First-principles data

At the DFT (r2SCAN) level, cubic BaNbO<sub>3</sub> (spin-orbit: if heavy) shows a phonon-limited resistivity at room temperature along the most conductive direction (r2SCAN, with any spin-orbit correction) of 10.04 micro-ohm cm, a ρ<sub>max</sub>/ρ<sub>min</sub> over directions (r2SCAN, SOC-corrected where applicable) of 1.00, an electron-phonon resistivity at 77 K in the Ziman approximation of 0.52 micro-ohm cm, a (1/ρ)(dρ/dT) of the phonon-limited resistivity at room temperature in r2SCAN with any SOC correction of 0.504 % per K, an electron transport relaxation time τ<sub>tr</sub> at room temperature (Drude model, r2SCAN, incl. any SOC correction) of 22.4 fs and a r²SCAN intraband plasma frequency with spin-orbit coupling correction, if any of 4.67 eV. In the lab, CdSe (P63mc) shows a band gap of 1.8 eV (0 K). At the hybrid DFT (HSE06) level, cadmoselite (cadmium(II) selenide) shows a calculated E<sub>g</sub> of 1.6 eV. According to DFT (r2SCAN), Zr<sub>3</sub>C<sub>2</sub>N in P-3m1, trigonal has a D<sub>calc</sub> of 6.76 g cm⁻³, an energy relative to the most stable decomposition products of 1 meV/atom, a cohesive energy of 7.55 eV/atom and a D(E<sub>F</sub>) of 0.17 per eV per atom. According to DFT (r2SCAN), the (100) surface plane of Ta<sub>4</sub>CN in C2/m, monoclinic has a workfunction of 4.9 eV. According to r2SCAN+rVV10, CuHf<sub>4</sub>S<sub>8</sub> in F-43m, cubic has a ΔH<sub>f</sub> of -1.7 eV/atom. According to r2SCAN+D3, the (11-20) surface plane of Ba<sub>3</sub>C in P6<sub>3</sub>/mcm, hexagonal has a workfunction of 2.4 eV. At the hybrid DFT (HSE06) level, tribasic barium phosphate in R-3m, rhombohedral (temperature: 300) shows a component of the lattice thermal conductivity tensor along c at room temperature (DFT-HSE06, BTE) of 1.66 W/(m·K). At the DFT (r2SCAN) level, HfTiSn<sub>2</sub>O<sub>6</sub> in R3, rhombohedral shows a bulk modulus of 31 GPa. At the vdW-DF-cx level, Sn2MoS2 in Amm2 shows a calculated E<sub>g</sub> of 0.0 eV. According to PET-MAD, in a cluster expansion on structures that the potential relaxed and DFT didn't, CuPt-ordered In<sub>0.5</sub>Ga<sub>0.5</sub>P (pair: Ga In) (remark: not scaled to DFT) has a proportion of anti-site defects at 1000 K (MLIP-based CE, DFT-scaled) of 50 % and a DFT-scaled ordering energy (ML potential cluster expansion) of -16 meV/atom. According to r2SCAN+U, TiTaO<sub>4</sub> in P-42<sub>1</sub>m, tetragonal has a maximum on-site magnetic moment of 0.69 μ_B, a μ_0M_s of 0.00 T and a lowest energy among non-FM spin configurations, referenced to FM of -3 meV per magnetic atom. According to DFT (r2SCAN), the (11-1) surface of NaPrFeAlO6 in P21/m (remark: may be polar) has a surface energy γ of 1.2 J/m^2.